PBEsol gives CrFe$_{3}$ (R$\bar{3}$m) a unit cell dimension a of 7.900 Å, a c-axis length of 2.421 Å, a mass density of 8.356 g cm⁻³, an average nearest-neighbor distance of 2.419 Å and a closest interatomic contact involving iron of 2.419 Å.
r2SCAN gives silicon carbide (P$\bar{4}$m2) (biaxial ε$_{∥}$ = -0.5%, (001) plane) a unit cell dimension a of 2.911 Å, a c-axis length of 9.916 Å, a mass density of 3.169 g cm⁻³, an average nearest-neighbor distance of 1.796 Å, a min. C–1NN distance of 1.701 Å and a distance from C to its farthest first-shell neighbor of 1.861 Å. As measured, unstrained SiC (6H, P63mc) has a density of 3.21 g/cm³ (calculated from cell, X-ray).